First-principles data

Within HSE, the CrCs<sub>4</sub>Te<sub>4</sub> (110) surface (I-42m) (t<sub>film</sub> = 10.6 Å) is found to have a magnetic moment of 0.22 μB/atom.
Within GGA-PBEsol, CaNi<sub>2</sub>O<sub>8</sub>P<sub>2</sub> (R-3) is found to have a computed widest gap near the Fermi level of 1.569 eV and a computed gap between filled and empty levels of 1.569 eV.
Within HSE, AlGaO<sub>3</sub> (R3c) is found to have a formation energy of -2.57 eV/atom.
Within GGA-PBEsol, N incorporated on the C sublattice (N<sub>C</sub>) in ordered Ta<sub>2</sub>Ga<sub>0.5</sub>Al<sub>0.5</sub>C (P-6m2) (1/8 substitution) is found to have a density of states within about 0.4 eV of the Fermi level of 0.348 states/eV per atom.
A neutral Zr-on-Y antisite (6-fold site) in Y3Zr2N4 (P-3m1) (36-atom cell, from the pure elements) was studied in PET-OMat-S (machine-learned potential), where its formation energy equals 0.25 eV.
Br incorporated on the Te sublattice (Br<sub>Te</sub>) (site 2 of 6) in Hg<sub>7</sub>SeTe<sub>6</sub> (Cm) (1/18 substitution) was studied in GAM, where its computed gap between filled and empty levels equals 0.000 eV.
Within PET-MAD-S 1.6 (machine-learned potential), Ru2AlP (Cmcm) is found to have a volume of 13.4 Å³/atom.
Within r²SCAN+D3(BJ)-ATM, neutral Cu in an interstitial position (Cu<sub>i</sub>) in Cl<sub>2</sub>I<sub>2</sub>Zr (P2/c) (30 atoms per supercell) is found to have a largest spin moment on one atom of 0.242 μB.
Within DFT-LDA, neutral antisite Sb on the As sublattice (Sb<sub>As</sub>) (next to 1 Al and 3 Ga) in ordered Ga<sub>0.5</sub>Al<sub>0.5</sub>As<sub>0.25</sub>Sb<sub>0.75</sub> (Pm) (32-site supercell, all Δμ = 0 relative to the elemental phases) (remark: doubtful: it includes the strain energy of another functional's geometry) is found to have a formation energy of 0.26 eV.
Within r²SCAN, Li7AuN2 (Cmmm) is found to have a computed widest gap near the Fermi level of 0.265 eV and a computed gap between filled and empty levels of 0.265 eV.
Within rVV10, N incorporated on the S sublattice (N<sub>S</sub>) (site 2 of 6) in Mo<sub>3</sub>S<sub>6</sub>Se<sub>2</sub>Sn (P3m1) (1/18 substitution) is found to have a substitution energy of 2.05 eV.
Within vdW-DF, InLiO<sub>6</sub>Si<sub>2</sub> clinopyroxene (remark: doubtful: it includes the strain energy of another functional's geometry) is found to have a formation energy of -2.44 eV/atom.
The (110) surface of RbKMnF6 (F-43m) (5.9 Å film) was studied in HSE, where its magnetic moment equals 0.33 μB/atom.
Within BEEF-vdW, a neutral vacant Cu site (Va<sub>Cu</sub>) (site 2 of 2) in Cu<sub>4</sub>Pd<sub>5</sub>W (P4/mmm) (40-site supercell, all Δμ = 0 relative to the elemental phases) (remark: doubtful: it includes the strain energy of another functional's geometry) is found to have a formation energy of 0.99 eV.
A neutral vacant As site (Va<sub>As</sub>) (site 1 of 4) in As<sub>2</sub>Ga<sub>3</sub>P (P3m1) (36-site supercell, all Δμ = 0 relative to the elemental phases) was studied in DFT-LDA (remark: doubtful: it includes the strain energy of another functional's geometry), where its formation energy equals 3.33 eV.
Pd2AgSn4 (C2/m) was studied in TM, where its density of states within about 0.4 eV of the Fermi level equals 0.375 states/eV per atom.